Computed values

Calculations on RbTlIn2ICl3 (No. 6) with PBEsol (remark: doubtful: the cell and its end members may not have kept one structure) yield an energy of mixing from RbTlIn2I4 and RbTlIn2Cl4 in the P2/m structure of 18.62 meV/atom.

With LDA, we obtain for RbTlIn2I2Cl2 (P2/m) (remark: doubtful: it includes the strain energy of another functional's geometry) an energy of mixing from RbTlIn2I4 and RbTlIn2Cl4 in the P2/m structure of 68.73 meV/atom.